Computed values

* HfSnF6 in Fm-3m: r2SCAN (remark: has imaginary modes) lowest phonon frequency ω_min (imaginary shown as negative) -73 cm-1, maximum phonon wavenumber 618 cm-1
* Sr2Ag2IrO6 in C2/m: r2SCAN (remark: has imaginary modes) lowest phonon frequency ω_min (imaginary shown as negative) -36 cm-1
* CaNiOTe in P21/m: r2SCAN (remark: has imaginary modes) lowest phonon frequency ω_min (imaginary shown as negative) -55 cm-1, maximum phonon wavenumber 553 cm-1, highest zone-center longitudinal optical phonon frequency 537 cm-1
* FrSr2Ta3O10 in P4/mmm: r2SCAN (remark: has imaginary modes) lowest phonon frequency ω_min (imaginary shown as negative) -166 cm-1, maximum phonon wavenumber 969 cm-1
* La2MgMoO6 in P-1: r2SCAN+U (remark: has imaginary modes) lowest phonon frequency ω_min (imaginary shown as negative) -72 cm-1, maximum phonon wavenumber 721 cm-1
* Sr4NiRe2O12 in R-3m: r2SCAN+U (remark: has imaginary modes) lowest phonon frequency ω_min (imaginary shown as negative) -98 cm-1, maximum phonon wavenumber 867 cm-1
* LaCu2ScO2Se2 in P4mm: r2SCAN (remark: has imaginary modes) lowest phonon frequency ω_min (imaginary shown as negative) -31 cm-1, maximum phonon wavenumber 581 cm-1, highest zone-center longitudinal optical phonon frequency 566 cm-1
* LaAu2F8 in I422: r2SCAN (remark: has imaginary modes) lowest phonon frequency ω_min (imaginary shown as negative) -309 cm-1
* Y(CO3)F in P-62m: r2SCAN (remark: has imaginary modes) lowest phonon frequency ω_min (imaginary shown as negative) -109 cm-1, maximum phonon wavenumber 1637 cm-1, highest zone-center longitudinal optical phonon frequency 1631 cm-1
* La5Cu5O13 in P4/m: r2SCAN (remark: has imaginary modes) lowest phonon frequency ω_min (imaginary shown as negative) -85 cm-1
* LiGdMnO3 in Cmcm: r2SCAN+U (remark: has imaginary modes) lowest phonon frequency ω_min (imaginary shown as negative) -207 cm-1
* PbSO4 in Pnma: r2SCAN+rVV10 (remark: has imaginary modes) lowest phonon frequency ω_min (imaginary shown as negative) -23 cm-1, maximum phonon wavenumber 1251 cm-1
* RbSn2(AsO4)3 in R-3c: r2SCAN (remark: has imaginary modes) lowest phonon frequency ω_min (imaginary shown as negative) -83 cm-1, maximum phonon wavenumber 1009 cm-1
* BaCaZnTe3 in Cmcm: r2SCAN+rVV10 (remark: has imaginary modes) lowest phonon frequency ω_min (imaginary shown as negative) -12 cm-1, maximum phonon wavenumber 216 cm-1, highest zone-center longitudinal optical phonon frequency 216 cm-1
* Cs3Sn2I2Cl5 in I4/mmm: r2SCAN+rVV10 (remark: has imaginary modes) lowest phonon frequency ω_min (imaginary shown as negative) -45 cm-1, maximum phonon wavenumber 243 cm-1, highest zone-center longitudinal optical phonon frequency 231 cm-1
* Nd2Mn3Sb4S12 in P-1: r2SCAN (remark: has imaginary modes) lowest phonon frequency ω_min (imaginary shown as negative) -26 cm-1, maximum phonon wavenumber 340 cm-1, highest zone-center longitudinal optical phonon frequency 339 cm-1